Simulation summary

Calculations on an As vacancy in the interface region of Al2O3 on As-terminated GaAs(001) (3.6 Å into the GaAs from interface 1, the upper As-terminated (001) face of GaAs against Al2O3, at a site bonded to 4 Ga) with r2SCAN (remark: one site in one model; includes a wider rearrangement of the stack; the defect moves or rebonds away from this site; not converged with the cell's size; the same calculation in HSE06 missed its lab check) yield a transition level above valence band of GaAs (+1/-1) of 0.35 eV.